DFT results

When a nanosheet of TiSnTaS6 (both in-plane lattice constants changed by +3.6%) is calculated with PBEsol (remark: doubtful), the work function φ is 5.9 eV.